First-principles data

With RPBE ΔSCF on r2SCAN+rVV10 geometries, we obtain for a surface Ru atom (bonded to H and 9 Ru, and to C of the adsorbate; level with the adsorbate-free surface's top heavy atom) beside intact adsorbed butanal on clean Ru(0001) (θ = 0.99 nm⁻²) (remark: its lab check passed, but had no case like this) a BE(Ru 3d5/2) relative to the Fermi edge with single-line experimental calibration of 279.78 eV and a binding energy offset of the ruthenium 3d5/2 photoemission peak from the substrate's own peak of -0.21 eV. Calculations on a surface Ru atom (bonded to 6 Al and 4 Ru, and to Cl of the adsorbate; 0.1 Å above the adsorbate-free surface's top heavy atom; one of 3 alike) beside reacted GaCl3 (split into ClGa (on Ru) and 2 × Cl (on Al and Ru)) on bare (110) face of RuAl (θ = 1.00 nm⁻²) with PBEsol ΔSCF on r2SCAN+rVV10 geometries (remark: its lab check passed, but had no case like this; its calibration, in a metal, may not carry over; other products may be lower) yield a BE(Ru 3d5/2) relative to the Fermi edge with single-line experimental calibration of 278.67 eV.